First-principles data

r2SCAN on HSE06 geometries run on monoclinic HfO2 (P21/c), Ca on Hf's site next to Ti on Hf's site, charge -1, spin 1/2, about C1 symmetry, nucleus: O with 1 Ti at 1.87 Å, 1 Hf at 2.12 Å and 1 Ca at 2.53 Å, 2.16 Å from the atom with the most spin (remark: this charge is never the stable one) finished: oxygen-17 quadrupole coupling constant (QCC) = -5.78 MHz, site spin magnetisation (Voronoi-cell integration) = 0.388 electrons
r2SCAN on HSE06 geometries run on monoclinic zirconium oxide, Zr-site Y adjacent to Zr-site Ta, charge +1, spin 1/2, about C1 symmetry, nucleus: O with 1 Ta at 1.91 Å, 1 Zr at 2.22 Å and 1 Y at 2.23 Å, 2.86 Å from the atom with the most spin finished: oxygen-17 quadrupole coupling constant (QCC) = 0.81 MHz, site spin magnetisation (Voronoi-cell integration) = 0.039 electrons